First-principles data

CeAlCO (R-3m) / DFT (r2SCAN) / atomic volume 14.6 Å³/atom
FrZnBi (P-6m2, no. 187) / r2SCAN+rVV10 / atomic volume 39.2 Å³/atom
YCrTiO5 (Pbam) / r2SCAN+U / magnetic moment 0.00 μ_B/atom
ZrNiPd (C2/m, no. 12) / DFT (r2SCAN) / closest Zr–Ni contact distance 2.58 angstrom / closest Zr–Pd contact distance 2.73 angstrom